With HSE06 on r²SCAN geometries, we obtain for an O atom (bonded to 3 Ga; 2.95 Å from the defect) at interstitial H (charge +1; as a hydroxyl; nearest metals Ga at 2.4 Å, Ga at 2.5 Å, Ga at 2.9 Å, Ga at 3.0 Å and Ga at 3.0 Å) in amorphous gallium zinc oxide with an atomic Ga:Zn ratio of 5:1 (remark: such values missed their lab check; a learned potential made the glass) a C_Q (e²qQ/h) of ¹⁷O of 5.68 MHz. Calculations on an O atom (bonded to 2 Ga and 1 Zn at 1.85 to 1.97 Å) in amorphous gallium zinc oxide with an atomic Ga:Zn ratio of 1:1 (defect-free, melt-quenched sample 6) with r²SCAN with semicore states (remark: such values missed their lab check; a learned potential made the glass) yield a C_Q (e²qQ/h) of ¹⁷O of 4.53 MHz. Calculations on an O atom (bonded to 1 Ga and 3 Zn; 3.90 Å from the defect) at interstitial H (charge -1; as a hydroxyl; nearest metals Zn at 2.5 Å, Zn at 2.5 Å, Zn at 2.6 Å, Zn at 2.6 Å and Zn at 2.9 Å) in amorphous gallium zinc oxide with an atomic Ga:Zn ratio of 1:5 with HSE06 on r²SCAN geometries (remark: such values missed their lab check; a learned potential made the glass; it may ionize in a larger cell; metals trap two of the electrons, and in HSE06 such forms are almost never as stable as charge +1; includes a lasting rearrangement of the glass) yield a C_Q (e²qQ/h) of ¹⁷O of -2.82 MHz. With r2SCAN, we obtain for an O atom (bonded to 3 Ga; 3.29 Å from the defect) at an O vacancy (charge +2; the missing O was bonded to 3 Ga; nearest metals Ga at 1.7 Å, Ga at 2.1 Å, Ga at 2.8 Å, Ga at 3.1 Å and Ga at 3.6 Å) in Ga2O3 in the amorphous state (remark: such values missed their lab check; a learned potential made the glass; includes a lasting rearrangement of the glass) a C_Q (e²qQ/h) of ¹⁷O of 6.49 MHz and an EFG asymmetry parameter η of 0.14. With LAK on r²SCAN geometries, we obtain for an O atom (bonded to 3 In and 1 Ga at 1.87 to 2.23 Å) in a-InGaZnO (In:Ga:Zn = 2:1:3) (defect-free, melt-quenched sample 3) (remark: such values missed their lab check; a learned potential made the glass) a C_Q (e²qQ/h) of ¹⁷O of 3.39 MHz. Calculations on an O atom (bonded to 2 In, 1 Ga and 1 Zn at 1.89 to 2.42 Å) in amorphous In-Ga-Zn oxide (In:Ga:Zn = 10:1:1) (defect-free, quenched sample 6) with LAK on r²SCAN geometries (remark: such values missed their lab check; a learned potential made the glass) yield a C_Q (e²qQ/h) of ¹⁷O of 3.82 MHz. With r2SCAN, we obtain for an O atom (bonded to 1 In and 2 Ga; 2.76 Å from the defect) at an O vacancy (charge +2; the missing O was bonded to 1 In and 2 Ga; nearest metals Ga at 2.1 Å, Ga at 2.4 Å, In at 2.5 Å, Ga at 3.6 Å and Ga at 3.6 Å) in amorphous indium gallium oxide with an atomic In:Ga ratio of 1:5 (remark: such values missed their lab check; a learned potential made the glass; includes a lasting rearrangement of the glass) a C_Q (e²qQ/h) of ¹⁷O of 5.38 MHz and an EFG asymmetry parameter η of 0.61. With LAK on r²SCAN geometries, we obtain for an O atom (bonded to 3 In and 1 Ga; 2.90 Å from the defect) (the lower in coupling of 2 such) at an O vacancy (charge 0; the missing O was bonded to 3 In and 1 Ga; nearest metals Ga at 1.6 Å, In at 2.0 Å, In at 2.3 Å, In at 2.7 Å and Ga at 3.4 Å) in amorphous indium gallium oxide with an atomic In:Ga ratio of 3:1 (remark: such values missed their lab check; a learned potential made the glass; it may ionize in a larger cell) a C_Q (e²qQ/h) of ¹⁷O of -2.88 MHz. Calculations on an O atom (bonded to 4 In; 2.87 Å from the defect) at an O vacancy holding two H (charge +2; as one H on metal and a hydroxyl; the missing O was bonded to 1 In and 2 Zn; nearest metals Zn at 1.7 Å, In at 2.1 Å, Zn at 2.5 Å, In at 3.4 Å and In at 3.5 Å) in amorphous indium zinc oxide with an atomic In:Zn ratio of 2:1 with r2SCAN (remark: such values missed their lab check; a learned potential made the glass) yield a C_Q (e²qQ/h) of ¹⁷O of 1.63 MHz and an EFG asymmetry parameter η of 0.14. With LAK on r²SCAN geometries, we obtain for an O atom (bonded to 2 In and 2 Ga at 1.84 to 2.39 Å) in a-InGaZnO (In:Ga:Zn = 3:2:1) (defect-free, melt-quenched sample 5) (remark: such values missed their lab check; a learned potential made the glass) a C_Q (e²qQ/h) of ¹⁷O of 3.40 MHz. With LAK on r²SCAN geometries, we obtain for an O atom (of a hydroxyl; neighbours Zn at 2.08 Å (which has 4 O), In at 2.17 Å (6 O), Zn at 2.21 Å (6 O); H at 0.972 Å; 0.97 Å from the defect) at interstitial H (charge +1; as a hydroxyl; nearest metals Zn at 2.5 Å, In at 2.6 Å, Zn at 2.7 Å, Ga at 2.9 Å and Zn at 2.9 Å) in a-InGaZnO (In:Ga:Zn = 2:1:1) (remark: such values missed their lab check; a learned potential made the glass; includes a lasting rearrangement of the glass) a C_Q (e²qQ/h) of ¹⁷O of -6.38 MHz and an EFG asymmetry parameter η of 0.61. With r²SCAN with semicore states, we obtain for an O atom (bonded to 3 In and 1 Ga at 1.83 to 2.48 Å) in amorphous In-Ga-Zn oxide (In:Ga:Zn = 1:4:1) (defect-free, quenched sample 4) (remark: such values missed their lab check; a learned potential made the glass) a C_Q (e²qQ/h) of ¹⁷O of -2.57 MHz. With LAK on r²SCAN geometries, we obtain for an O atom (bonded to 1 In and 2 Ga; 3.96 Å from the defect) at interstitial H (charge -1; as H on metal; nearest metals Ga at 1.7 Å, In at 1.9 Å, In at 2.4 Å, Ga at 2.9 Å and Ga at 3.4 Å) in amorphous indium gallium oxide with an atomic In:Ga ratio of 1:2 (remark: such values missed their lab check; a learned potential made the glass; usually not the lowest form at this charge) a C_Q (e²qQ/h) of ¹⁷O of 4.49 MHz. With HSE06 on r²SCAN geometries, we obtain for an O atom (bonded to 3 Ga; 3.23 Å from the defect) at an O vacancy (charge 0; the missing O was bonded to 2 Ga and 1 Zn; nearest metals Ga at 1.5 Å, Ga at 1.6 Å, Zn at 3.3 Å, Ga at 3.3 Å and Ga at 3.5 Å) in amorphous gallium zinc oxide with an atomic Ga:Zn ratio of 2:1 (remark: such values missed their lab check; a learned potential made the glass; the sign means little, as η is near 1) a C_Q (e²qQ/h) of ¹⁷O of 5.02 MHz. With LAK on r²SCAN geometries, we obtain for an O atom (bonded to 1 Ga and 3 Zn; to 1 Ga and 2 Zn without the defect; 3.46 Å from the defect) at interstitial H (charge -1; as a hydroxyl; nearest metals Zn at 2.4 Å, Zn at 2.4 Å, Ga at 2.6 Å, In at 2.7 Å and Ga at 3.0 Å) in a-InGaZnO (In:Ga:Zn = 1:3:6) (remark: such values missed their lab check; a learned potential made the glass; metals trap two of the electrons, and in HSE06 such forms are almost never as stable as charge +1; includes a lasting rearrangement of the glass; the sign means little, as η is near 1) a C_Q (e²qQ/h) of ¹⁷O of -2.48 MHz. Calculations on an O atom (bonded to 3 In; 3.04 Å from the defect) at an O vacancy with one H 3.8 Å away (charge -1; as H on metal; the missing O was bonded to 3 In; the metals nearest to the vacant site are In at 1.8 Å, In at 1.9 Å, In at 2.2 Å, In at 3.5 Å and In at 3.5 Å) in In2O3 in the amorphous state with r2SCAN (remark: such values missed their lab check; a learned potential made the glass; it may ionize in a larger cell; metals trap two of the electrons, and in HSE06 such forms are almost never as stable as charge +1) yield a C_Q (e²qQ/h) of ¹⁷O of 5.24 MHz and an EFG asymmetry parameter η of 0.17. Calculations on an O atom (bonded to 2 In and 1 Ga; to 3 In and 1 Ga without the defect; 2.89 Å from the defect) at an O vacancy holding one H (charge -1; as H on metal; the missing O was bonded to 1 In and 2 Ga; nearest metals Ga at 1.7 Å, In at 2.0 Å, Ga at 3.0 Å, Ga at 3.5 Å and Ga at 3.5 Å) in amorphous indium gallium oxide with an atomic In:Ga ratio of 1:1 with LAK on r²SCAN geometries (remark: such values missed their lab check; a learned potential made the glass; it may ionize in a larger cell; metals trap two of the electrons, and in HSE06 such forms are almost never as stable as charge +1; includes a lasting rearrangement of the glass) yield a C_Q (e²qQ/h) of ¹⁷O of 4.17 MHz. With LAK on r²SCAN geometries, we obtain for an O atom (bonded to 3 Ga at 1.82 to 2.08 Å) in amorphous In-Ga-Zn oxide (In:Ga:Zn = 1:2:1) (defect-free, quenched sample 6) (remark: such values missed their lab check; a learned potential made the glass) a C_Q (e²qQ/h) of ¹⁷O of 4.70 MHz. With r2SCAN, we obtain for an O atom (bonded to 2 In and 1 Ga; 3.42 Å from the defect) at interstitial H (charge -1; as a hydroxyl; nearest metals Ga at 2.4 Å, In at 2.5 Å, In at 2.7 Å, In at 2.9 Å and In at 3.0 Å) in amorphous indium gallium oxide with an atomic In:Ga ratio of 2:1 (remark: such values missed their lab check; a learned potential made the glass; the structure isn't a minimum in HSE06; it may ionize in a larger cell; metals trap two of the electrons, and in HSE06 such forms are almost never as stable as charge +1) a C_Q (e²qQ/h) of ¹⁷O of 4.80 MHz and an EFG asymmetry parameter η of 0.36. With LAK on r²SCAN geometries, we obtain for an O atom (bonded to 2 In and 2 Zn; 2.73 Å from the defect) at an O vacancy (charge +2; the missing O was bonded to 4 In; nearest metals In at 2.3 Å, In at 2.7 Å, In at 2.7 Å, In at 2.9 Å and In at 3.5 Å) in amorphous In-Zn oxide (In:Zn = 5:1) (remark: such values missed their lab check; a learned potential made the glass; includes a lasting rearrangement of the glass) a C_Q (e²qQ/h) of ¹⁷O of -0.89 MHz. Calculations on an O atom (bonded to 1 In, 1 Ga and 2 Zn; to 1 In, 1 Ga and 1 Zn without the defect; 3.52 Å from the defect) at an O vacancy (charge 0; the missing O was bonded to 4 In; nearest metals In at 2.0 Å, In at 2.1 Å, In at 2.2 Å, In at 2.6 Å and Ga at 3.5 Å) in a-InGaZnO (In:Ga:Zn = 3:1:2) with LAK on r²SCAN geometries (remark: such values missed their lab check; a learned potential made the glass; includes a lasting rearrangement of the glass) yield a C_Q (e²qQ/h) of ¹⁷O of 2.36 MHz. Calculations on an O atom (bonded to 1 In and 2 Ga at 1.87 to 2.22 Å) in a-InGaZnO (In:Ga:Zn = 4:1:1) (defect-free, melt-quenched sample 6) with r²SCAN with semicore states (remark: such values missed their lab check; a learned potential made the glass) yield a C_Q (e²qQ/h) of ¹⁷O of 5.11 MHz. Calculations on an O atom (bonded to 2 In and 2 Zn; 3.72 Å from the defect) at an O vacancy holding one H (charge +1; as H on metal; the missing O was bonded to 5 Zn; nearest metals Zn at 1.9 Å, Zn at 2.0 Å, Zn at 2.1 Å, Zn at 2.4 Å and Zn at 2.5 Å) in amorphous indium zinc oxide with an atomic In:Zn ratio of 1:2 with LAK on r²SCAN geometries (remark: such values missed their lab check; a learned potential made the glass) yield a C_Q (e²qQ/h) of ¹⁷O of -2.06 MHz. Calculations on an O atom (bonded to 1 Ga and 3 Zn; 3.34 Å from the defect) at interstitial H (charge +1; as a hydroxyl; nearest metals Zn at 2.5 Å, Ga at 2.5 Å, Zn at 2.6 Å, Zn at 2.9 Å and Zn at 3.1 Å) in amorphous gallium zinc oxide with an atomic Ga:Zn ratio of 1:2 with HSE06 on r²SCAN geometries (remark: such values missed their lab check; a learned potential made the glass) yield a C_Q (e²qQ/h) of ¹⁷O of -2.82 MHz. With r²SCAN with semicore states, we obtain for an O atom (bonded to 1 In and 2 Ga at 1.84 to 2.19 Å) in amorphous In-Ga-Zn oxide (In:Ga:Zn = 2:3:1) (defect-free, quenched sample 6) (remark: such values missed their lab check; a learned potential made the glass) a C_Q (e²qQ/h) of ¹⁷O of 4.98 MHz. Calculations on an O atom (bonded to 1 Ga and 2 Zn; 3.88 Å from the defect) at an O vacancy with one H 2.7 Å away (charge -1; as H on metal; the missing O was bonded to 1 In and 3 Zn; the metals nearest to the vacant site are In at 1.4 Å, Zn at 2.2 Å, Zn at 2.4 Å, Zn at 3.0 Å and In at 3.2 Å) in InGaZnO4 in the amorphous state with LAK on r²SCAN geometries (remark: such values missed their lab check; a learned potential made the glass; metals trap two of the electrons, and in HSE06 such forms are almost never as stable as charge +1; includes a lasting rearrangement of the glass) yield a C_Q (e²qQ/h) of ¹⁷O of 4.50 MHz. Calculations on an O atom (bonded to 1 In and 3 Zn; 3.10 Å from the defect) at interstitial H (charge -1; as a hydroxyl; nearest metals In at 2.6 Å, In at 2.6 Å, Zn at 2.8 Å, In at 2.9 Å and Zn at 3.1 Å) in a-InGaZnO (In:Ga:Zn = 2:1:2) with LAK on r²SCAN geometries (remark: such values missed their lab check; a learned potential made the glass; it may ionize in a larger cell; metals trap two of the electrons, and in HSE06 such forms are almost never as stable as charge +1) yield a C_Q (e²qQ/h) of ¹⁷O of 3.85 MHz. With r2SCAN, we obtain for an O atom (bonded to 2 In and 1 Zn; to 3 In and 1 Zn without the defect; 2.84 Å from the defect) at an O vacancy (charge +2; the missing O was bonded to 1 In and 2 Zn; nearest metals In at 2.2 Å, Zn at 2.7 Å, Zn at 2.8 Å, Zn at 2.8 Å and Zn at 3.0 Å) in amorphous In-Ga-Zn oxide (In:Ga:Zn = 5:1:6) (remark: such values missed their lab check; a learned potential made the glass; includes a lasting rearrangement of the glass) a C_Q (e²qQ/h) of ¹⁷O of 2.78 MHz and an EFG asymmetry parameter η of 0.11. Calculations on an O atom (bonded to 1 In, 1 Ga and 2 Zn; 3.03 Å from the defect) at an O vacancy (charge 0; the missing O was bonded to 1 In, 1 Ga and 2 Zn; nearest metals In at 1.5 Å, Zn at 1.8 Å, Ga at 2.0 Å, Zn at 2.5 Å and Ga at 3.6 Å) in a-InGaZnO (In:Ga:Zn = 1:3:2) with HSE06 on r²SCAN geometries (remark: such values missed their lab check; a learned potential made the glass) yield a C_Q (e²qQ/h) of ¹⁷O of 2.86 MHz.